Relaxed structures from a DFT study of Be on B's site next to a vacancy of As in BAs (F-43m)

They can include metastable forms and reference structures, such as a clean host or a free molecule. Learned potentials proposed many of the starting structures, and made any amorphous part.

A periodic cell (As127B127Be), relaxed in HSE06:
255
Lattice="-9.5425 9.5425 9.5425 9.5425 -9.5425 9.5425 9.5425 9.5425 -9.5425" pbc="T T T"
Be 9.369 9.37 -9.37
B 9.597 7.121 -7.122
B 7.121 9.598 -7.121
As 8.341 5.988 -5.988
As 5.987 8.342 -5.988
B 4.769 4.769 -4.769
B 9.543 4.779 -4.779
B 7.16 7.161 -4.772
B 11.922 7.156 -4.775
B 4.778 9.543 -4.779
B 7.156 11.923 -4.775
As 3.573 3.574 -3.574
As 8.345 3.583 -3.584
As 13.116 3.582 -3.582
As 5.963 5.964 -3.581
As 10.731 5.969 -3.583
As 3.583 8.345 -3.583
As 8.351 8.351 -3.579
As 5.969 10.731 -3.583
As 3.582 13.116 -3.582
B 4.76 2.378 -2.378
B 9.541 2.389 -2.389
B 14.309 2.391 -2.391
B 2.378 4.76 -2.378
B 7.153 4.771 -2.386
B 11.924 4.774 -2.388
B 4.77 7.153 -2.386
B 9.54 7.158 -2.385
B 2.388 9.542 -2.389
B 7.158 9.541 -2.385
B 4.774 11.924 -2.388
B 2.39 14.309 -2.391
As 3.559 1.183 -1.183
As 8.347 1.195 -1.195
As 13.119 1.196 -1.197
As 17.84 1.174 -1.174
As 1.182 3.56 -1.183
As 5.957 3.575 -1.192
As 10.733 3.58 -1.195
As 3.575 5.958 -1.192
As 8.347 5.963 -1.193
As 1.194 8.347 -1.195
As 5.963 8.348 -1.193
As 3.58 10.733 -1.195
As 1.196 13.12 -1.197
As 1.173 17.841 -1.174
B 4.768 -0.002 0.001
B 9.541 0.001 -0.001
B 14.31 0.002 -0.002
B 2.364 2.364 0.021
B 7.154 2.386 0
B 11.927 2.386 -0.002
B -0.002 4.768 0.001
B 4.766 4.766 0.004
B 9.541 4.771 0
B 2.385 7.155 0
B 7.155 7.156 0.001
B 0.001 9.542 -0.001
B 4.771 9.541 0
B 2.385 11.927 -0.002
B 0.001 14.31 -0.002
As 3.574 -1.192 1.192
As 8.349 -1.193 1.193
As 13.121 -1.191 1.191
As 1.173 1.174 1.244
As 5.961 1.193 1.193
As 10.734 1.192 1.19
As 15.522 1.187 1.167
As -1.193 3.574 1.192
As 3.57 3.57 1.196
As 8.348 3.578 1.192
As 13.123 3.577 1.187
As 1.192 5.962 1.193
As 5.961 5.962 1.193
As 10.735 5.963 1.192
As -1.193 8.349 1.193
As 3.577 8.348 1.192
As 8.349 8.35 1.193
As 1.191 10.735 1.19
As 5.963 10.736 1.192
As -1.191 13.121 1.191
As 3.577 13.123 1.187
As 1.187 15.523 1.167
B 4.77 -2.382 2.382
B 9.541 -2.387 2.387
B 14.314 -2.382 2.382
B 2.407 0.017 2.405
B 7.155 0.001 2.386
B 11.927 -0.002 2.384
B 0.017 2.407 2.405
B 4.772 2.387 2.389
B 9.542 2.382 2.382
B 14.317 2.38 2.386
B -2.383 4.77 2.382
B 2.387 4.773 2.389
B 7.157 4.772 2.386
B 11.93 4.768 2.385
B 0.001 7.156 2.386
B 4.772 7.158 2.386
B 9.543 7.157 2.387
B -2.387 9.542 2.387
B 2.382 9.542 2.382
B 7.156 9.543 2.387
B -0.002 11.928 2.384
B 4.768 11.93 2.385
B -2.382 14.315 2.382
B 2.38 14.317 2.386
As 3.574 -3.573 3.573
As 8.349 -3.581 3.581
As 13.123 -3.579 3.578
As 1.187 -1.168 3.562
As 5.964 -1.192 3.579
As 10.735 -1.195 3.579
As -1.168 1.187 3.562
As 3.593 1.195 3.593
As 8.35 1.193 3.579
As 13.124 1.189 3.573
As -3.574 3.574 3.573
As 1.194 3.593 3.593
As 5.966 3.581 3.58
As 10.736 3.571 3.572
As -1.192 5.964 3.579
As 3.58 5.966 3.58
As 8.35 5.963 3.578
As -3.581 8.349 3.581
As 1.193 8.35 3.579
As 5.963 8.351 3.578
As -1.195 10.735 3.579
As 3.571 10.737 3.572
As -3.579 13.124 3.579
As 1.188 13.125 3.573
B 4.767 -4.768 4.768
B 9.538 -4.776 4.776
B 7.156 -2.385 4.77
B 11.928 -2.389 4.772
B 0.001 0.002 4.775
B 4.78 0.004 4.78
B 9.542 -0.001 4.771
B 2.39 2.391 4.775
B 7.157 2.388 4.774
B 11.93 2.382 4.768
B -4.769 4.768 4.768
B 0.004 4.781 4.78
B 4.774 4.774 4.775
B 9.546 4.762 4.762
B -2.385 7.157 4.77
B 2.387 7.158 4.774
B 7.16 7.16 4.772
B 11.929 7.153 4.77
B -4.776 9.539 4.776
B -0.001 9.543 4.771
B 4.762 9.546 4.762
B 9.54 9.541 4.774
B -2.389 11.928 4.772
B 2.381 11.931 4.768
B 7.153 11.93 4.77
As 10.737 5.949 5.949
As 5.949 10.737 5.949
As 8.346 -5.972 5.972
As 5.962 -3.576 5.962
As 10.734 -3.585 5.967
As 3.576 -1.188 5.961
As 8.35 -1.194 5.965
As 1.196 1.196 5.965
As 5.97 1.194 5.971
As 10.737 1.191 5.962
As -1.188 3.577 5.961
As 3.582 3.582 5.969
As 8.355 3.581 5.966
As -3.577 5.962 5.962
As 1.194 5.971 5.971
As 5.969 5.969 5.968
As -5.973 8.347 5.972
As -1.194 8.35 5.965
As 3.581 8.355 5.966
As 8.35 8.35 5.968
As -3.585 10.735 5.967
As 1.191 10.737 5.962
B 9.559 7.138 7.135
B 7.137 9.56 7.135
B 9.521 -7.178 7.178
B 7.153 -4.77 7.155
B 4.768 -2.385 7.155
B 9.542 -2.388 7.157
B 2.385 0.002 7.158
B 7.16 0 7.16
B 0.002 2.386 7.158
B 4.774 2.388 7.161
B 9.544 2.385 7.157
B -2.385 4.768 7.155
B 2.388 4.774 7.161
B 7.156 4.775 7.162
B -4.77 7.153 7.155
B 0 7.16 7.16
B 4.775 7.156 7.162
B -7.178 9.521 7.178
B -2.388 9.543 7.157
B 2.384 9.544 7.157
As 5.949 -5.949 8.348
As 3.571 -3.572 8.348
As 8.349 -3.581 8.35
As 5.963 -1.192 8.349
As -3.572 3.571 8.348
As -5.949 5.949 8.348
As -1.193 5.963 8.349
As -3.581 8.349 8.35
As 1.191 -1.19 8.35
As -1.191 1.192 8.35
As 3.58 1.195 8.351
As 8.352 1.192 8.351
As 1.194 3.58 8.351
As 5.969 3.582 8.354
As 3.582 5.969 8.354
As 8.375 5.98 8.355
As 1.192 8.352 8.351
As 5.98 8.375 8.355
B 7.137 -7.135 9.525
B 4.762 -4.762 9.538
B 2.382 -2.382 9.542
B 7.156 -2.387 9.541
B 0.001 0.001 9.543
B 4.771 0 9.543
B -2.382 2.382 9.542
B 2.388 2.389 9.543
B 7.158 2.385 9.544
B -4.762 4.762 9.538
B 0 4.771 9.543
B 4.778 4.779 9.542
B -7.135 7.138 9.525
B 7.122 7.122 9.488
B -2.387 7.157 9.541
B 2.385 7.158 9.544
As 5.963 -3.578 10.734
As 3.577 -1.192 10.736
As 1.194 1.195 10.738
As 5.963 1.193 10.737
As -1.192 3.578 10.736
As 3.583 3.583 10.74
As -3.578 5.963 10.734
As 1.192 5.963 10.737
As 5.988 5.988 10.743
B 4.772 -2.386 11.927
B 2.385 0 11.93
B 0 2.386 11.93
B 4.77 2.386 11.931
B -2.386 4.772 11.927
B 2.385 4.771 11.931
As 3.58 -3.58 13.119
As 1.192 -1.193 13.123
As -1.194 1.193 13.123
As 3.575 1.192 13.127
As -3.581 3.581 13.119
As 1.192 3.575 13.127
B 2.378 2.378 14.325
As 1.182 1.183 15.525

A periodic cell (As127B127Be), relaxed in DD-r2SCAN (10.7% exact exchange):
255
Lattice="-9.5469 9.5469 9.5469 9.5469 -9.5469 9.5469 9.5469 9.5469 -9.5469" pbc="T T T"
Be 9.39 9.39 -9.39
B 9.604 7.121 -7.121
B 7.12 9.605 -7.121
As 8.346 5.991 -5.991
As 5.99 8.347 -5.991
B 4.771 4.771 -4.771
B 9.547 4.78 -4.78
B 7.164 7.164 -4.775
B 11.929 7.159 -4.776
B 4.779 9.548 -4.78
B 7.159 11.929 -4.776
As 3.575 3.575 -3.575
As 8.348 3.585 -3.584
As 13.121 3.584 -3.584
As 5.966 5.967 -3.583
As 10.736 5.971 -3.584
As 3.584 8.349 -3.584
As 8.355 8.355 -3.58
As 5.971 10.736 -3.584
As 3.583 13.122 -3.584
B 4.762 2.379 -2.379
B 9.546 2.39 -2.389
B 14.316 2.392 -2.391
B 2.379 4.762 -2.379
B 7.156 4.773 -2.387
B 11.929 4.776 -2.389
B 4.772 7.157 -2.387
B 9.545 7.161 -2.386
B 2.389 9.546 -2.389
B 7.161 9.545 -2.386
B 4.776 11.93 -2.389
B 2.391 14.316 -2.391
As 3.561 1.183 -1.183
As 8.351 1.195 -1.195
As 13.126 1.197 -1.196
As 17.847 1.177 -1.177
As 1.183 3.562 -1.183
As 5.96 3.577 -1.192
As 10.738 3.582 -1.195
As 3.577 5.961 -1.192
As 8.351 5.966 -1.193
As 1.195 8.351 -1.195
As 5.966 8.352 -1.193
As 3.581 10.739 -1.195
As 1.196 13.126 -1.196
As 1.177 17.848 -1.177
B 4.77 -0.002 0.002
B 9.546 0.001 -0.001
B 14.317 0.001 -0.001
B 2.367 2.367 0.022
B 7.158 2.387 0
B 11.932 2.387 -0.002
B -0.002 4.77 0.002
B 4.769 4.769 0.004
B 9.545 4.773 0
B 2.386 7.158 0
B 7.159 7.159 0.001
B 0 9.546 -0.001
B 4.773 9.546 0
B 2.386 11.933 -0.002
B 0.001 14.317 -0.001
As 3.575 -1.193 1.193
As 8.352 -1.193 1.193
As 13.127 -1.192 1.192
As 1.177 1.177 1.246
As 5.964 1.193 1.194
As 10.739 1.192 1.191
As 15.53 1.187 1.17
As -1.193 3.576 1.193
As 3.572 3.573 1.196
As 8.352 3.579 1.193
As 13.129 3.579 1.188
As 1.193 5.965 1.194
As 5.964 5.965 1.194
As 10.74 5.966 1.193
As -1.194 8.353 1.194
As 3.579 8.352 1.193
As 8.353 8.354 1.194
As 1.192 10.74 1.191
As 5.966 10.741 1.193
As -1.192 13.127 1.192
As 3.578 13.129 1.188
As 1.187 15.53 1.17
B 4.772 -2.383 2.384
B 9.545 -2.388 2.388
B 14.321 -2.383 2.383
B 2.408 0.017 2.406
B 7.159 0.001 2.387
B 11.932 -0.002 2.386
B 0.016 2.408 2.406
B 4.774 2.388 2.391
B 9.546 2.383 2.383
B 14.322 2.382 2.388
B -2.384 4.773 2.384
B 2.388 4.775 2.391
B 7.161 4.774 2.387
B 11.935 4.77 2.386
B 0 7.159 2.387
B 4.774 7.161 2.387
B 9.547 7.16 2.388
B -2.388 9.546 2.388
B 2.383 9.547 2.383
B 7.16 9.548 2.388
B -0.002 11.933 2.386
B 4.77 11.935 2.386
B -2.383 14.322 2.383
B 2.382 14.323 2.388
As 3.576 -3.575 3.575
As 8.353 -3.582 3.582
As 13.13 -3.58 3.58
As 1.187 -1.17 3.564
As 5.967 -1.192 3.581
As 10.74 -1.195 3.581
As -1.171 1.187 3.564
As 3.595 1.195 3.595
As 8.354 1.194 3.581
As 13.13 1.189 3.576
As -3.576 3.576 3.575
As 1.195 3.595 3.595
As 5.968 3.582 3.582
As 10.741 3.573 3.574
As -1.193 5.967 3.581
As 3.582 5.969 3.582
As 8.354 5.966 3.58
As -3.583 8.353 3.582
As 1.193 8.354 3.581
As 5.965 8.355 3.58
As -1.196 10.74 3.581
As 3.572 10.742 3.574
As -3.581 13.13 3.58
As 1.189 13.131 3.576
B 4.77 -4.771 4.771
B 9.543 -4.778 4.778
B 7.159 -2.386 4.773
B 11.933 -2.39 4.774
B 0.001 0.001 4.777
B 4.782 0.004 4.783
B 9.547 -0.001 4.774
B 2.391 2.392 4.778
B 7.16 2.389 4.777
B 11.935 2.383 4.771
B -4.771 4.77 4.771
B 0.004 4.783 4.783
B 4.775 4.776 4.777
B 9.551 4.764 4.764
B -2.386 7.16 4.773
B 2.388 7.161 4.777
B 7.163 7.164 4.775
B 11.935 7.156 4.772
B -4.778 9.543 4.778
B -0.002 9.547 4.774
B 9.545 9.545 4.777
B 4.764 9.551 4.764
B -2.391 11.934 4.774
B 2.383 11.936 4.771
B 7.156 11.935 4.772
As 8.35 -5.974 5.974
As 5.964 -3.578 5.965
As 10.739 -3.586 5.97
As 3.578 -1.188 5.965
As 8.354 -1.194 5.968
As 1.196 1.197 5.968
As 5.973 1.195 5.974
As 10.742 1.192 5.966
As -1.189 3.579 5.965
As 3.583 3.584 5.972
As 8.358 3.582 5.968
As -3.579 5.965 5.965
As 1.194 5.974 5.974
As 5.971 5.972 5.971
As 10.742 5.952 5.952
As -5.975 8.351 5.974
As -1.195 8.354 5.968
As 3.582 8.359 5.968
As 8.354 8.354 5.971
As -3.587 10.74 5.97
As 1.191 10.742 5.966
As 5.951 10.742 5.952
B 9.563 7.141 7.139
B 7.14 9.564 7.139
B 9.525 -7.18 7.18
B 7.156 -4.772 7.159
B 4.77 -2.386 7.159
B 9.547 -2.389 7.16
B 2.386 0.002 7.161
B 7.163 0 7.164
B 0.001 2.387 7.161
B 4.776 2.389 7.164
B 9.548 2.386 7.161
B -2.387 4.77 7.159
B 2.388 4.776 7.164
B 7.159 4.776 7.165
B -4.772 7.156 7.159
B -0.001 7.164 7.164
B 4.776 7.159 7.165
B -7.18 9.525 7.18
B -2.389 9.547 7.16
B 2.385 9.549 7.161
As 5.951 -5.952 8.352
As 3.572 -3.573 8.353
As 8.353 -3.582 8.354
As 1.192 -1.191 8.354
As 5.966 -1.193 8.354
As -1.192 1.192 8.354
As 3.581 1.195 8.356
As 8.355 1.193 8.355
As -3.574 3.573 8.353
As 1.195 3.582 8.356
As 5.971 3.584 8.358
As -5.952 5.952 8.352
As -1.193 5.966 8.354
As 3.583 5.971 8.358
As 8.376 5.983 8.36
As -3.583 8.353 8.354
As 1.192 8.356 8.355
As 5.983 8.377 8.36
B 7.14 -7.139 9.53
B 4.764 -4.764 9.543
B 2.383 -2.383 9.547
B 7.16 -2.388 9.546
B 0 0.001 9.548
B 4.773 0 9.548
B -2.384 2.383 9.547
B 2.389 2.39 9.548
B 7.161 2.386 9.549
B -4.764 4.764 9.543
B 0 4.773 9.548
B 4.779 4.78 9.546
B -7.139 7.141 9.53
B 7.12 7.121 9.489
B -2.388 7.16 9.546
B 2.385 7.161 9.549
As 5.965 -3.58 10.739
As 3.579 -1.193 10.742
As 1.195 1.195 10.743
As 5.966 1.193 10.742
As -1.193 3.579 10.742
As 3.584 3.585 10.745
As -3.58 5.966 10.739
As 1.193 5.966 10.742
As 5.99 5.991 10.747
B 4.774 -2.387 11.933
B 2.386 0 11.936
B 0 2.387 11.936
B 4.772 2.387 11.937
B -2.388 4.774 11.933
B 2.386 4.773 11.937
As 3.582 -3.582 13.125
As 1.193 -1.194 13.129
As -1.194 1.193 13.129
As 3.577 1.193 13.133
As -3.582 3.582 13.125
As 1.192 3.577 13.133
B 2.379 2.379 14.332
As 1.183 1.183 15.532

A periodic cell (As127B127Be), relaxed in r2SCAN:
255
Lattice="-9.5691 9.5691 9.5691 9.5691 -9.5691 9.5691 9.5691 9.5691 -9.5691" pbc="T T T"
Be 9.41 9.411 -9.411
B 9.631 7.136 -7.136
B 7.136 9.632 -7.136
As 8.368 6.006 -6.006
As 6.006 8.369 -6.006
B 4.782 4.783 -4.783
B 9.57 4.791 -4.791
B 7.181 7.182 -4.787
B 11.957 7.176 -4.786
B 4.79 9.57 -4.791
B 7.175 11.958 -4.786
As 3.583 3.584 -3.584
As 8.368 3.593 -3.593
As 13.152 3.592 -3.592
As 5.981 5.981 -3.592
As 10.761 5.985 -3.592
As 3.593 8.368 -3.593
As 8.374 8.375 -3.589
As 5.985 10.761 -3.592
As 3.592 13.153 -3.592
B 4.773 2.385 -2.385
B 9.568 2.395 -2.395
B 14.349 2.397 -2.397
B 2.384 4.773 -2.385
B 7.173 4.784 -2.393
B 11.957 4.787 -2.394
B 4.784 7.173 -2.393
B 9.567 7.178 -2.391
B 2.395 9.568 -2.395
B 7.178 9.567 -2.391
B 4.787 11.958 -2.394
B 2.396 14.349 -2.397
As 3.569 1.186 -1.186
As 8.37 1.198 -1.198
As 13.156 1.199 -1.199
As 17.889 1.179 -1.178
As 1.185 3.57 -1.186
As 5.974 3.586 -1.195
As 10.763 3.59 -1.198
As 3.585 5.975 -1.195
As 8.37 5.98 -1.196
As 1.197 8.37 -1.198
As 5.98 8.371 -1.196
As 3.589 10.763 -1.198
As 1.199 13.157 -1.199
As 1.178 17.889 -1.178
B 4.781 -0.002 0.002
B 9.568 0.001 -0.001
B 14.35 0.001 -0.001
B 2.371 2.372 0.022
B 7.174 2.392 0
B 11.96 2.392 -0.002
B -0.002 4.781 0.002
B 4.78 4.78 0.004
B 9.567 4.785 0
B 2.392 7.175 0
B 7.175 7.176 0.001
B 0 9.568 -0.001
B 4.784 9.568 0
B 2.392 11.96 -0.002
B 0.001 14.351 -0.001
As 3.584 -1.196 1.196
As 8.372 -1.196 1.196
As 13.158 -1.194 1.195
As 1.178 1.179 1.249
As 5.978 1.196 1.197
As 10.764 1.195 1.194
As 15.565 1.19 1.174
As -1.196 3.584 1.196
As 3.58 3.581 1.199
As 8.371 3.588 1.195
As 13.159 3.588 1.191
As 1.195 5.978 1.197
As 5.978 5.979 1.197
As 10.765 5.98 1.196
As -1.197 8.372 1.196
As 3.587 8.372 1.195
As 8.372 8.373 1.197
As 1.194 10.765 1.194
As 5.98 10.765 1.196
As -1.195 13.158 1.195
As 3.587 13.159 1.191
As 1.19 15.566 1.174
B 4.783 -2.389 2.389
B 9.568 -2.393 2.393
B 14.356 -2.388 2.388
B 2.413 0.017 2.412
B 7.175 0.001 2.393
B 11.96 -0.002 2.391
B 0.016 2.413 2.412
B 4.785 2.393 2.396
B 9.569 2.389 2.389
B 14.355 2.389 2.394
B -2.39 4.784 2.389
B 2.393 4.786 2.396
B 7.177 4.785 2.393
B 11.962 4.782 2.392
B 0 7.176 2.393
B 4.785 7.178 2.393
B 9.569 7.177 2.394
B -2.394 9.568 2.393
B 2.388 9.569 2.389
B 7.176 9.57 2.394
B -0.002 11.961 2.391
B 4.781 11.963 2.392
B -2.388 14.356 2.388
B 2.388 14.355 2.394
As 3.584 -3.584 3.584
As 8.372 -3.591 3.591
As 13.161 -3.588 3.588
As 1.19 -1.174 3.572
As 5.981 -1.195 3.59
As 10.765 -1.198 3.589
As -1.175 1.19 3.572
As 3.603 1.198 3.604
As 8.373 1.196 3.589
As 13.161 1.192 3.584
As -3.584 3.585 3.584
As 1.197 3.603 3.604
As 5.982 3.59 3.59
As 10.766 3.581 3.582
As -1.196 5.981 3.59
As 3.59 5.983 3.59
As 8.373 5.98 3.588
As -3.591 8.373 3.591
As 1.196 8.374 3.589
As 5.979 8.374 3.588
As -1.199 10.765 3.589
As 3.581 10.766 3.582
As -3.588 13.161 3.588
As 1.192 13.161 3.584
B 4.781 -4.782 4.782
B 9.565 -4.789 4.789
B 7.176 -2.391 4.784
B 11.961 -2.396 4.785
B 0.001 0.001 4.788
B 4.794 0.004 4.794
B 9.569 -0.001 4.785
B 2.396 2.397 4.789
B 7.177 2.394 4.787
B 11.963 2.389 4.782
B -4.783 4.782 4.782
B 0.003 4.794 4.794
B 4.786 4.787 4.788
B 9.573 4.775 4.775
B -2.392 7.177 4.784
B 2.393 7.177 4.787
B 7.18 7.18 4.786
B 11.962 7.173 4.783
B -4.789 9.566 4.789
B -0.002 9.569 4.785
B 4.775 9.573 4.775
B 9.567 9.567 4.788
B -2.396 11.962 4.785
B 2.388 11.964 4.782
B 7.172 11.963 4.783
As 8.37 -5.988 5.988
As 5.978 -3.586 5.979
As 10.764 -3.595 5.984
As 3.587 -1.191 5.979
As 8.373 -1.197 5.982
As 1.199 1.199 5.982
As 5.987 1.197 5.988
As 10.767 1.194 5.979
As -1.191 3.588 5.979
As 3.592 3.592 5.986
As 8.378 3.59 5.982
As -3.587 5.979 5.979
As 1.197 5.988 5.988
As 5.985 5.985 5.985
As 10.766 5.966 5.966
As -5.989 8.37 5.988
As -1.198 8.374 5.982
As 3.589 8.378 5.982
As 8.373 8.373 5.985
As -3.595 10.765 5.984
As 1.194 10.767 5.979
As 5.965 10.767 5.966
B 9.546 -7.197 7.197
B 7.172 -4.783 7.176
B 4.781 -2.392 7.176
B 9.569 -2.395 7.177
B 2.392 0.002 7.178
B 7.18 0 7.18
B 0.001 2.392 7.178
B 4.787 2.394 7.181
B 9.571 2.391 7.177
B -2.392 4.782 7.176
B 2.394 4.787 7.181
B 7.175 4.786 7.181
B -4.784 7.173 7.176
B -0.001 7.181 7.18
B 4.786 7.176 7.181
B 9.585 7.157 7.156
B -7.198 9.547 7.197
B -2.395 9.569 7.177
B 2.391 9.571 7.177
B 7.156 9.586 7.156
As 5.965 -5.966 8.372
As 3.581 -3.582 8.372
As 8.372 -3.591 8.373
As 1.194 -1.194 8.374
As 5.98 -1.195 8.373
As -1.194 1.195 8.374
As 3.589 1.198 8.375
As 8.375 1.195 8.374
As -3.582 3.581 8.372
As 1.197 3.59 8.375
As 5.985 3.592 8.377
As -5.966 5.966 8.372
As -1.196 5.98 8.373
As 3.592 5.985 8.377
As 8.395 5.997 8.379
As -3.591 8.373 8.373
As 1.195 8.375 8.374
As 5.996 8.395 8.379
B 7.136 7.136 9.507
B 7.156 -7.156 9.552
B 4.775 -4.775 9.565
B 2.388 -2.388 9.569
B 7.176 -2.393 9.568
B 0 0.001 9.57
B 4.784 0 9.57
B -2.389 2.389 9.569
B 2.395 2.395 9.57
B 7.178 2.392 9.571
B -4.776 4.775 9.565
B 0 4.785 9.57
B 4.79 4.791 9.568
B -7.156 7.157 9.552
B -2.394 7.177 9.568
B 2.391 7.178 9.571
As 5.979 -3.588 10.765
As 3.587 -1.195 10.767
As 1.197 1.198 10.768
As 5.98 1.196 10.767
As -1.196 3.588 10.767
As 3.593 3.593 10.77
As -3.588 5.98 10.765
As 1.196 5.98 10.767
As 6.006 6.006 10.77
B 4.785 -2.392 11.961
B 2.392 0 11.964
B 0 2.392 11.964
B 4.784 2.393 11.965
B -2.393 4.785 11.961
B 2.392 4.784 11.965
As 3.59 -3.59 13.156
As 1.195 -1.196 13.16
As -1.197 1.196 13.16
As 3.585 1.196 13.164
As -3.591 3.59 13.156
As 1.195 3.585 13.164
B 2.384 2.385 14.365
As 1.185 1.186 15.569
